Crystal	Symmetry	Functional	Remark	Result
ZrS	I4_1md, tetragonal	DFT (r2SCAN)	-	shear elastic modulus 97.9 GPa; Young's modulus 241 GPa; Poisson's ratio ν 0.23; mass per unit volume 5.72 g/cm³; bulk modulus B 147 GPa; universal elastic anisotropy index 0.15
YTaRu2	Fm-3m, cubic	DFT (r2SCAN)	metallic, and in good metals electrons carry most of the heat	bulk/shear modulus ratio 2.48; longitudinal sound velocity v_L 5.08 km s⁻¹; v_t 2.60 km s⁻¹; average sound velocity 2.91 km s⁻¹; Debye temperature (Θ_D) 335 K; minimal lattice thermal conductivity (k_min) 0.86 W/(m K)